Al3O6Sc (space group R3, no. 146), keeping the ScGa3O6 lattice | PBE | conduction-band effective mass 0.53 m0
Hf2S6Ti (space group P-3m1, no. 164), biaxially strained by +1.6% in the (0001) plane | PET-OMat-S+D3(BJ) (machine-learned potential) | elastic strain energy 5.547 meV atom⁻¹ | average of the two in-plane principal stresses (tension taken as positive) 2.628 GPa
CaO9Pb2Ta3 (space group P4/mmm, no. 123) | MACE-MPA-0 (machine-learned potential) | E_f -2.47 eV/atom
GaIn2N4Sc (space group P3m1, no. 156), biaxially strained by -2.4% in the (0001) plane | WC | directionally averaged hole effective mass (harmonic mean) 0.566 m0